DFT results

PBE gives L10 IrMn in P4/mmm (+1.2% biaxial strain in the (110) plane) a strain perpendicular to the (110) plane of -0.858 %. PBEsol gives Ba$_2$ZrTiO$_6$ in #123 a theoretical minimum direct band gap of 2.259 eV. MACE-MPA-0 (machine-learned potential) gives V$_6$Zn$_2$CSe in #123 a formation enthalpy of 0.26 eV/atom. RPBE gives BaZrSb$_6$ in #12 ((001) biaxial strain, ε$_∥$ = +2.4%, ε$_⊥$ = 0) (remark: doubtful) a density of states within about 0.2 eV of the Fermi energy of 0.239 states/eV per atom.